Simulation summary

ordered Mg₀.₁₂₅Zn₀.₈₇₅Te (space group I4̄2m) was studied in r2SCAN meta-GGA, where its lattice constant a equals 6.158 Å, its lattice constant c equals 24.62 Å, its density equals 5.345 g/cm³ and its mean distance to the nearest neighbour equals 2.659 Å.
Within r2SCAN meta-GGA, PdPtGe₂ (space group Pmn2₁) is found to have a lattice constant a of 3.654 Å, a lattice constant b of 5.762 Å, a lattice constant c of 6.189 Å, a density of 11.39 g/cm³, a mean distance to the nearest neighbour of 2.486 Å and a shortest distance from Pt to its first shell of neighbours of 2.494 Å.
Within HSE06 hybrid DFT, VRb₃CO₈ (space group Cm) is found to have a lattice constant a of 9.345 Å, a lattice constant b of 9.682 Å, a lattice constant c of 5.905 Å, a density of 3.335 g/cm³, a mean distance to the nearest neighbour of 1.746 Å and a β of the conventional cell of 123.5 °.
Within DFT (PBEsol), Mn3AlB4 (space group Pmmm) (+2% biaxial strain in the (001) plane) is found to have a lattice constant a of 2.851 Å, a lattice constant b of 2.975 Å, a lattice constant c of 8.003 Å, a density of 5.749 g/cm³, a mean distance to the nearest neighbour of 1.955 Å and a shortest distance from B to its first shell of neighbours of 1.722 Å.